compound  symmetry  system  measured  theory  remark  surface energy per unit area [J m⁻²]
SiO2  Pna2_1, no. 33  (010)-oriented surface, 14.2 Å film  SiO2 (amorphous): mean surface energy = 0.26 J/m² (296 K, total surface energy (enthalpy), heat of solution)  PBE  -  1.85
GaInSb2  P3m1, no. 156  (11-20)-oriented surface, 8.9 Å film  -  LDA  -  0.50
B2NP  R3m, no. 160  (11-20)-oriented surface, 5.8 Å film  -  PET-OMAD-S (machine-learned potential)  -  0.38
BiNaS2  R-3m, no. 166  (11-20)-oriented surface, 4.0 Å film  -  r2SCAN  doubtful: it includes the strain energy of another functional's geometry  0.31
CuAl  P-6m2, no. 187  (11-20)-oriented surface, 6.9 Å film  -  vdW-DF-cx  doubtful: it includes the strain energy of another functional's geometry  1.57
Al3P2As  I-4m2, no. 119  (100)-oriented surface, 3.9 Å film  -  PBE  -  0.66
Hf5C2N3  I4/mmm, no. 139  (110)-oriented surface, 6.8 Å film  -  PET-MAD-S 1.6 (machine-learned potential)  -  1.69
Si2CGe  R3m, no. 160  (11-20)-oriented surface, 5.2 Å film  -  r2SCAN  doubtful: it includes the strain energy of another functional's geometry  0.86
wurtzite CdS  P63mc  (10-10) surface, 14.3 Å film  -  CHGNet 0.3.0+D3(BJ) (machine-learned potential)  -  0.41
Cu2NbTi  P2/m, no. 10  (100)-oriented surface, 14.4 Å film  -  r2SCAN  doubtful: it includes the strain energy of another functional's geometry  2.23
NiCo  R-3m, no. 166  (10-10)-oriented surface, 5.6 Å film  -  PBEsol  -  2.80
hcp Ni  P63/mmc  (0001) surface, 22.1 Å film  Ni (Fm-3m): mean surface energy = 2.28 J/m² (solid-vapor surface)  LDA  doubtful: it includes the strain energy of another functional's geometry  2.42
FeMn2Ge  Ama2, no. 40  (100)-oriented surface, 4.2 Å film  -  PET-OMat-S (machine-learned potential)  -  1.61
GeNiSi  F-43m  (110) surface, 7.8 Å film  -  PBEsol  -  1.10
NiRuSi2  Pmn2_1, no. 31  (100)-oriented surface, 4.5 Å film  -  PET-OMat-S (machine-learned potential)  -  1.85
TiHfN2  P4/mmm, no. 123  (110)-oriented surface, 11.1 Å film  -  PBE  -  1.30